Computed values

Task: estimate the r²SCAN result for Na2AgAs (Cmcm).
Answer: clamped-ion dielectric permittivity ε(∞) 9.50, frequency of the lowest Γ-point optical mode 63 cm^-1, top of the phonon spectrum at Γ with the LO–TO correction applied 255 cm^-1 and mean polar phonon frequency 111 cm^-1

Q: What does r²SCAN give for KHoTi2O6 (C2/m)?
A: The clamped-ion dielectric permittivity ε(∞) is 5.63, the frequency of the lowest Γ-point optical mode is 38 cm^-1, the top of the phonon spectrum at Γ with the LO–TO correction applied is 825 cm^-1 and the mean polar phonon frequency is 44 cm^-1.

Q: What does r²SCAN give for Rb2PdAs2 (Cmcm)?
A: The clamped-ion dielectric permittivity ε(∞) is 6.90.

Task: estimate the r²SCAN result for ScMoO$_{4}$ (P$\bar{1}$).
Answer: clamped-ion dielectric permittivity ε(∞) 6.80